Simulation summary

Formula, Space group, Case, Functional, Energy difference ΔE with respect to the unstrained lattice [meV atom⁻¹], Mean in-plane stress σ∥ (positive = tensile) [GPa]
LiFeS2O8, C2/m, -0.75% biaxial strain in the (100) plane, SevenNet-l3i5 (machine-learned potential), 0.369, -0.659
Si2CN4, "Aea2, No. 41", "(001) biaxial strain, ε = +1.2%", MACE-MPA-0 (machine-learned potential), 5.009, 4.831
MnFe2Co, P2/m, "+2% biaxial strain in the (001) plane, other dimensions held", MEAM (force field), 11.69, 7.647
MnZnAl4Te8, "C2, No. 5", "(001) biaxial strain, ε = -0.5%", MACE-MPA-0 (machine-learned potential), 0.278, -0.280